Calculated properties

At the HISS level, substitutional aluminum (Al_In) with additional hydrogen near the a-Al2O3/a-In3GaZn2O8 heterointerface (2.3 Å from interface 1 on the amorphous In3GaZn2O8 side) (remark: one site in one model; one charge is only metastable; the same calculation in HSE06 missed its lab check) shows a +1/0 trap level above the valence band edge of amorphous In3GaZn2O8 of 4.80 eV.

According to HSE06, an O vacancy with added H near the interface of amorphous HfO2 on amorphous In3GaZn2O8 (6.4 Å into the amorphous In3GaZn2O8 from interface 1) (remark: one site in one model; one charge is only metastable; the glass itself may hold the carrier; the passivant doesn't stay bonded at the defect; a nearby site is lower; a lower state of another sort isn't counted; this method missed its lab check) has a +3/+1 trap level above the valence band edge of amorphous In3GaZn2O8 of 2.58 eV.